Simulation summary

Compound  Symmetry  System  Functional  Frequency below which heat is carried in 100 nm grains (50%) [cm-1]  Frequency below which heat is carried in 100 nm grains (90%) [cm-1]
monoclinic silicon diphosphate  P2₁/c  T = 600 K  r²SCAN  142  456
cubic yttrium oxide fluoride  F4̄3m  T = 300 K  r²SCAN  148  328
CdInSbTe  R3m  T = 300 K  r2SCAN+rVV10  39  85
LaAuO₃ (lanthanum gold oxide)  P2₁/m  T = 300 K  r²SCAN  71  178